Cs2CrCl4F2 in C2/m, #12 / r2SCAN+U+rVV10 / spin polarisation of a current along its best direction 0.0 % / largest altermagnetic splitting 0.00 eV / mean altermagnetic splitting 0.000 eV
ZnMnF4 in P2_1/c, #14 / r2SCAN+U / spin polarisation of a current along its best direction 0.0 % / largest altermagnetic splitting 0.00 eV / mean altermagnetic splitting 0.000 eV / lead of the best altermagnetic order over the best other -0.4 meV per magnetic atom